SnCuO₂, Ga_Sn in a sheet, 25% Ga by DFT (PBE) → vertical height h between the lowest and highest atoms 1.521 angstrom, average distance from the dopant site to its 4 nearest neighbors 1.913 angstrom, relative variation of the area per atom 3.408 %
WTe2, neutral Te vacancy in a sheet, 36-atom cell by DFT (PBEsol) → vertical height h between the lowest and highest atoms 3.944 angstrom, avg. 1NN radial relaxation around the defect (+ outward, − inward) -0.148 angstrom, maximum atomic displacement in the host lattice 0.288 angstrom
Sb₂Se₃, Se_Sb (q = 0) (6-fold site) in a sheet, 30-atom cell by DFT (PBEsol) → vertical height h between the lowest and highest atoms 5.976 angstrom, avg. 1NN radial relaxation around the defect (+ outward, − inward) -0.170 angstrom, maximum atomic displacement in the host lattice 0.218 angstrom
TaMoS₄, Fe_Mo in a sheet, 16.7% Fe by DFT (PBEsol) (remark: doubtful) → vertical height h between the lowest and highest atoms 3.132 angstrom, average distance from the dopant site to its 6 nearest neighbors 2.293 angstrom, relative variation of the area per atom -0.938 %